wurtzite GaN with La on 8.33% of the cation sites, (0001) film at +1% biaxial strain, one quasi-random Ga44La4N48 cell, lowest unconstrained path found for polarization reversal in 48 formula units | LDA (remark: not checked against measurements) | ΔE_sw (switching barrier) 86.4 meV per formula unit
zincite (ZnO), vacancy-vacancy pair (VO–VZn), charge 0, atom: Zn with 3 O at 1.89 to 1.90 Å, 2.4 Å from the defect | r2SCAN ΔSCF (remark: such values missed their lab check, which had only other elements) | Zn 2p core-level binding energy shift from the defect-free crystal 1.07 eV | initial-state Zn 2p binding-energy shift with respect to the pristine crystal 1.27 eV | final-state relaxation contribution to the Zn 2p BE shift from the perfect-lattice value -0.20 eV
second intermediate in the aqueous cleavage of the Hf-O bond of Hf(OH)3-OHf(OH)3 (a cluster model of HfO2) by F⁻, 1 further explicit water, etchant at 1 mol/L, a path on which the metal first binds the new group; at this point: with the bond whole and a new group other than water on the metal | ωB97M-V/SMD//B3LYP-D4 | Wiberg bond order (WBO) of the hafnium–oxygen bond to the leaving group 0.49 | IAO-derived charge of the hafnium center 1.83 e | IAO partial charge of the leaving oxygen atom -0.82 e | Wiberg index of the Hf–F bond just formed 0.66
cubic Laves phase Al2La in Fd-3m | RPBE (remark: not checked against measurements) | squared Drude plasma energy 13.0 eV²
CH3N(CH2)CH2CN(CH3)CH3(a) → CH3N(CH)CH2CN(CH3)CH3(a) + H(a) on the Ni(111) facet | r2SCAN+rVV10//rev-vdW-DF2 (remark: the same calculation in rev-vdW-DF2 missed its lab check) | E_TS − E_IS, with the adsorbed reactant as initial state 0.52 eV
the gas-phase dissociation MgCp(NHMe)⁺ → MgCp + NHMe⁺ (rearranged) | ωB97M-V//ωB97X-D3(BJ) (remark: not checked against measurements) | 0 K dissociation energy 1.85 eV
Si-H/NH-terminated β-Si3N4(0001) (6.0 and 6.0 nm⁻², respectively), reaction Si-H* + SiMe3(NMe2) → Si-NMe2* + SiHMe3 (SiMe3(NMe2) = (dimethylamino)trimethylsilane), 1.50 nm² cell | ωB97M-V//r2SCAN+rVV10 (remark: r2SCAN+rVV10 missed its lab check on barriers) | E_TS − E_IS, with the adsorbed state as initial state (IS) 2.20 eV | apparent activation energy relative to the separated reactants 1.53 eV
crystalline Si(001) with a nitrided SiO2 overlayer, regular Si-Si bond with added F (charge -1; 1.2 Å into the Si from the interface; nearest its centre are F at 0.5 Å, Si at 2.1 Å and O at 2.5 Å) in a stack | PBEsol on HSE06 geometries (remark: atoms' shifts narrowly missed their lab check; one small model of the interface; atoms move off their sites) | initial-state Si 2p XPS shift produced by the defect at a single atomic site 4.7 Å from its center -0.55 eV | initial-state Si 2p XPS shift produced by the defect at a single atomic site 4.8 Å from its center -0.52 eV | initial-state O 1s XPS shift produced by the defect at a single atomic site 4.8 Å from its center -0.22 eV | initial-state Si 2p XPS shift produced by the defect at a single atomic site 5.3 Å from its center -0.51 eV | initial-state Si 2p XPS shift produced by the defect at a single atomic site 5.6 Å from its center -0.43 eV
Al(CH3)Cl adsorbed on Co(0001) | rev-vdW-DF2 (remark: this method missed its lab check; some starts fell apart, so it may be short-lived) | formation energy referenced to solid Al and gas-phase CH4, HCl and H2 -1.89 eV
N(ads) on bare Ru(0001), atomic adsorption, coverage 0.99 per nm² | r2SCAN+rVV10 | deformation energy of the surface 0.27 eV | interaction energy between the deformed adsorbate and the deformed surface -6.39 eV | ΔE_c,nl on adsorption (nonlocal dispersion term) -0.12 eV | zero-point energy change upon adsorption (ΔZPE) 0.09 eV | ω_max of the adsorbate (harmonic) 550 1/cm
an extra Ru atom in organosilicate glass (SiCOH) with CH2 as a quarter of its bridges, charge -1, Fermi level at mid-gap, mean over cells' lowest sites | r²SCAN (remark: not checked against measurements; the glass is a bond-switching model) | solution energy with respect to elemental bulk Ru 5.42 eV | E_sol (ref. free Ru atom) -0.85 eV
LaIr3 in R-3m, r2SCAN structure | r2SCAN + Boltzmann transport with a constant mean free path (remark: this method missed its lab check) | ordinary Hall effect (OHE) coefficient in a weak a-axis magnetic field at 295 K (negative for electrons) 1.31 ×10⁻¹⁰ m³/C | ordinary weak-field Hall coefficient at 295 K with the field along the c axis (negative for electron-like carriers) 2.25 ×10⁻¹⁰ m³/C | ordinary R_H at 295 K (low-field limit, directional average, negative if electron-like) 1.62 ×10⁻¹⁰ m³/C